Simulation summary

compound & symmetry & case & functional & result \\
\hline
VTiY2O6 & P21/c & at 300 K & r2SCAN+U & phonon thermal conductivity (κ_ph) 5.5 W m⁻¹ K⁻¹; κ_lat without phonon-isotope scattering 5.5 W m⁻¹ K⁻¹; κ_L at 100 nm grain size 3.6 W m⁻¹ K⁻¹; phonon thermal diffusivity D_ph 2.0 mm²/s; volumetric heat capacity at constant volume 2.82 MJ/(m³ K); heat-capacity-weighted anharmonic linewidth-to-frequency ratio in percent 2.2 \\
Nb2CuO6 & P-1 & at 300 K & DFT-r2SCAN & κ_L,a 9.5 W m⁻¹ K⁻¹; lattice thermal conductivity along [010] 9.2 W m⁻¹ K⁻¹; κ_lat (c axis) 6.5 W m⁻¹ K⁻¹ \\
Ba4OCl6 & P63mc & at 300 K & r2SCAN+rVV10 & κ_L,a 0.95 W m⁻¹ K⁻¹; lattice thermal conductivity along [010] 0.95 W m⁻¹ K⁻¹; κ_lat (c axis) 0.94 W m⁻¹ K⁻¹ \\
kesterite ZnCu2GeS4 & - & at 300 K & DFT-r2SCAN & phonon thermal conductivity (κ_ph) 8.3 W m⁻¹ K⁻¹; κ_lat without phonon-isotope scattering 8.3 W m⁻¹ K⁻¹; κ_L at 100 nm grain size 3.5 W m⁻¹ K⁻¹; phonon thermal diffusivity D_ph 4.1 mm²/s; volumetric heat capacity at constant volume 2.01 MJ/(m³ K); heat-capacity-weighted anharmonic linewidth-to-frequency ratio in percent 2.9 \\